- single Ti adatom at a densely packed step edge of Ta(110): GGA-PBEsol (remark: the same calculation in r2SCAN+rVV10 missed its lab check on metal adatoms; functionals disagree on its spin) E_ads(step foot) relative to the gas-phase atom (negative = exothermic) -6.175 eV
- anatase TiO2 (I41/amd), Co on Ti's site, net spin 1 μB at charge 0 and 2 μB at charge -1, in a metastable form at charge -1: DD-r2SCAN (remark: the same atoms are lower as another defect; a lower electronic state was found) (0/−1) level relative to the valence band maximum 1.56 eV, (0/−1) level's depth below the conduction band minimum 2.41 eV
- interstitial H near the interfaces of the Hf0.5Zr0.5O2/SiO2 stack on Si(001), 0.7 Å into the amorphous SiO2 from interface 1, the upper (001) face of Si against SiO2, bonded to 2 Si at charge +1, bonded to 1 Si at charge -1, Fermi level at the VBM of Si, against H2 molecules: HSE (remark: one site in one model; its depth differs with its charge; not checked against measurements) ΔHf (q = +1) 0.52 eV
- tetragonal MoSi2(110) ∥ TiN(001) coincidence interface with As on an Si site, most stable site, one solute atom per 1.06 nm², matched at 6:12 surface cells, rotated by 1.7°, TiN strained by 2.7% and -3.8%: r²SCAN (remark: an idealized interface, with no sites tried inside the TiN) minimum As-Mo distance from the solute 2.59 Å, minimum As-Ti distance from the solute 2.65 Å, minimum As-Si distance from the solute 2.65 Å, minimum As-N distance from the solute 2.88 Å, Bader charge of solute As -0.65 e, volume of the Voronoi polyhedron around the As solute 14.8 Å3
- GaP, gallium-site osmium (OsGa), charge 0, spin 1/2, about C3v symmetry, nucleus: Ga with 4 P at 2.36 to 2.40 Å, 3.82 Å from the atom with the most spin, mean of 6 alike: r2SCAN on HSE06 geometries spin density integrated over the atom's Voronoi cell 0.005 electrons
- the aqueous cleavage of the Si-Br bond of Si(SiH3)3-Br (a cluster model of silicon after a halogen's etch) by F⁻, 6 further explicit waters, etchant at 1 mol/L, associative path: ωB97M-V/C-PCM//B3LYP-D4 (remark: this method missed its lab check; rough, as its top isn't a saddle) activation free energy at 25 °C (largest rise from the reactants or any earlier minimum) 32.2 kJ/mol, lg(k/s⁻¹) per bond from Eyring theory at 25 °C and c(etchant) = 1 mol/L 7.1
- W diffusion along the coincident-site Rh(111)/Al2O3(0001) heterointerface (Al-terminated α-Al2O3), matched at 3:1 surface cells, rotated by 30°, Al2O3 strained by -2.2% and -2.2%: GGA-PBEsol (remark: the same calculation in r2SCAN missed its lab check; an idealized interface; the cell's two interfaces act on each other across the thin layer) substitutional W energy relative to the most stable W site there 0.00 eV, energy of the W_Rh–v_Rh pair above the most favourable W configuration there 0.96 eV
- reactant complex of the gas-phase protolysis Ru(acac)2(CO)2 + N2H4 → Ru(NH2NH)(acac)(CO)2 + Hacac, singlet; Hacac: acetylacetone (enol), acac: acetylacetonate: PW6B95-D3(BJ)//ωB97X-D3(BJ) (remark: not checked against measurements) relative enthalpy at 298 K (vs. separated reactants) -26.9 kJ/mol
- PtAl2 (Fm-3m, #225), dissolved Cd, rich limits set by the pure elements or spontaneous vacancies, ignoring other compounds: optB86b-vdW on r2SCAN geometries (remark: the same calculation in r2SCAN missed its lab check) activation energy for Al-vacancy-mediated diffusion at equilibrium under Pt-rich conditions, referenced to the most stable site 1.77 eV, equilibrium activation energy for diffusion by the Al vacancy mechanism, relative to its most stable site (Al-rich limit) 3.89 eV
- GaSb, antimony-site oxygen (OSb), net spin 1 μB at charge 0 and 0 μB at charge -1, in a metastable form at charge -1: DD-r2SCAN (remark: one charge is never the lowest (negative U); such barriers missed their lab check, and real ones can be far lower) classical e⁻ capture barrier (CCD curve crossing, q_initial = 0) 0.00 eV, Marcus activation energy for electron capture by the defect in charge state 0 0.00 eV, Marcus barrier for valence-band hole capture by the -1 charge state 0.06 eV
- bare Al(111), reaction Et* → CH2=CH2* + H* (ligand's decomposition on a metal; following C2H6 → Et* + H), 1.10 nm² cell: RPBE//r2SCAN+rVV10 (remark: not checked against measurements) reaction energy 1.13 eV, ΔEr (product at best site found) 1.21 eV
- amorphous oxide of In and Zn in the atomic ratio 1:2, In atom (bonded to 5 O; 2.67 Å from the defect) at interstitial H (charge -1; as a hydroxyl; nearest metals Zn at 2.7 Å, In at 2.7 Å, Zn at 2.8 Å, Zn at 3.1 Å and Zn at 3.1 Å): LAK on r2SCAN geometries (remark: such values missed their lab check, which had only other elements; a learned potential made the glass; it may ionize in a larger cell; metals trap two of the electrons, and in HSE06 such forms are almost never as stable as charge +1; includes a lasting rearrangement of the glass) C_Q(¹¹⁵In) 350 MHz
- H(Me-amd)(ads) → Me-amd(ads) + H(ads) on CoSi2(110) with mixed Co/Si termination, HMe-amd: N,N'-dimethylacetamidine, Me-amd: N,N'-dimethylacetamidinate: rev-vdW-DF2 nitrogen-hydrogen distance in the activated complex (bond being broken) 1.33 Å, imaginary frequency of the transition state (magnitude, rigid slab) 1045 cm^-1, Q_ads^TS (Bader, net) -0.45 e, zero-point energy contribution to the forward activation barrier -0.15 eV
- α-Al2O3 (R-3c, #167), magnesium–silicon defect pair (MgAl–SiAl), charge +1, spin 1/2, about C1 symmetry, nucleus: Al with 6 O at 1.85 to 1.95 Å, 1.94 Å from the atom with the most spin: DD-PBE0 on HSE06 geometries (remark: the isotropic part lacks core polarization) a_iso(²⁷Al) -15.5 MHz, ²⁷Al anisotropic hyperfine constant b (A∥ = a + 2b) 1.03 MHz
- surface step Rh(acac)3* → Rh(CH3C(O)CHC(CH2)O)(acac)2* + H* on a slab of Rh(111) carrying 11.4 preadsorbed Al atoms per nm², 1.57 nm² cell, acac: acetylacetonate: optB88-vdW//rev-vdW-DF2 (remark: the same calculation in rev-vdW-DF2 missed its lab check on clean surfaces' barriers; the layer has a lower arrangement that the search missed; the surface itself rearranges; the search may have missed a lower arrangement of the layer) transition-state energy relative to the gas-phase reactant -2.91 eV, coverage-induced shift of the transition-state energy from its clean-surface value, both relative to the gas phase -0.89 eV
- cubic Y2O3 (Ia-3), Al on Y's site next to N on O's site, charge 0, spin 1/2, on the Y site with 6 O at a mean 2.28 Å, about C1 symmetry, nucleus: Y with 5 O at 2.17 to 2.36 Å and 1 N at 2.56 Å, 2.56 Å from the atom with the most spin: PBEsol on HSE06 geometries (remark: the isotropic part lacks core polarization) A_iso(⁸⁹Y) -7.55 MHz, anisotropic ⁸⁹Y hyperfine parameter b (A∥ = a + 2b) -3.52 MHz